{"compound": "SnF4", "space_group": "I4/mmm", "system": "vacancy on the F sublattice (V_{F}), site 4e at 0 0 0.25", "method": "r2SCAN+rVV10 with HSE06 band edges", "unpaired electron number in the q = +1 state": 0.00, "unpaired electron number in the q = 0 state": 1, "unpaired electron number in the q = -1 state": 0.00}
{"compound": "ScGa7N8", "space_group": "Cm", "system": "neutral Ga vacancy, site 2a at 0.5 0 0.0, Ga-rich", "method": "DFT-r2SCAN", "ΔEf without atomic relaxation [eV]": 7.98, "change in total magnetization [Bohr magnetons]": 3}
{"compound": "rock-salt EuS(110) surface", "space_group": "Fm-3m", "system": "outermost layer half a plane of EuS, subsurface EuS", "experiment": "EuS (cubic, Fm-3m): work function 3.3 eV", "method": "r2SCAN+rVV10", "vacuum work function [eV]": 2.4}
{"compound": "zinc-blende CdTe", "system": "In–Ag complex (In_{Cd}–Ag_{Cd})", "method": "DFT-HSE06", "binding energy of the complex for Fermi energy at the valence band edge (positive means attraction) [eV]": 0.16, "binding energy of the complex for Fermi energy at mid-gap (positive means attraction) [eV]": 0.32, "binding energy of the complex for Fermi energy at the conduction band edge (positive means attraction) [eV]": 0.32, "binding energy of the complex for neutral pair from neutral constituents (positive means attraction) [eV]": 1.68}
{"compound": "MgZrPt2", "space_group": "Fm-3m", "system": "(111) surface, ending in half a plane of Mg over Pt", "method": "DFT-r2SCAN", "vacuum work function [eV]": 4.0}
{"compound": "orthorhombic PtSi", "space_group": "Pnma", "system": "neutral vacancy on the Si sublattice (V_{Si}), Si-rich", "method": "DFT-r2SCAN", "formation energy [eV]": 0.3}
{"compound": "Zr3Ta2C5", "space_group": "R-3m", "method": "DFT-r2SCAN", "density of states at the Fermi level with spin-orbit coupling [per eV per atom]": 0.25, "cohesive energy including spin-orbit coupling [eV/atom]": 7.90}
{"compound": "calciotantite (CaTa4O11)", "system": "O vacancy diffusion, ion charge: -2, path: the easiest", "method": "r2SCAN on a learned potential's paths", "migration barrier [eV]": 0.15}
{"compound": "ZnVRhO4", "space_group": "I41/amd", "system": "random alloy", "method": "r2SCAN+U", "average magnitude of the local V spin moment (atomic spheres) [Bohr magnetons]": 1.53}
{"compound": "KNbPdTe3(100) surface", "space_group": "P21/m", "system": "outermost layer K, subsurface Te", "method": "r2SCAN+rVV10", "vacuum work function [eV]": 2.3}
{"compound": "AlN", "space_group": "P42/mnm", "system": "Si substitutional on N (Si_{N})", "method": "r2SCAN with HSE06 band edges", "remark": "further charges may be stable", "emission bandwidth at room temperature for hole capture by a center of charge -1 [eV]": 0.56}
{"compound": "I-Cu2WS4", "space_group": "I-42m", "system": "F substitutional on S (F_{S})", "method": "DFT-HSE06", "E(+/0) - E_VBM [eV]": 1.20, "E_CBM - E(+/0) [eV]": 1.13}
{"compound": "Y5Ge3C", "space_group": "P63/mcm", "system": "neutral vacancy on the Y sublattice (V_{Y}), site 4d at 1/3 2/3 0, Y-rich", "method": "DFT-r2SCAN", "remark": "Another defect let the crystal relax to a form that is 5 meV per atom lower, so the crystal may be unstable, though in a metal so small a gain may come from the sampling of k-points", "formation energy [eV]": 1.9}
{"compound": "ordered BeSiAs1.5P0.5(100) surface", "space_group": "C2", "system": "outermost layer half a plane of As, subsurface BeSi, from the bulk band edges", "method": "DFT-HSE06", "electron affinity (EA) [eV]": 4.3}
{"compound": "NaCaMn2(HPO4)2(PO4)", "space_group": "C2/c", "system": "(110) surface, ending in O over O and MnH2O", "method": "r2SCAN+U", "E_surf [J/m^2]": 0.6}
{"compound": "Ti2V2O7", "space_group": "P1", "system": "random substitutional alloy", "method": "r2SCAN+U", "mean nearest-neighbour Ti–O distance [Å]": 1.99, "mean nearest-neighbour V–O distance [Å]": 2.02}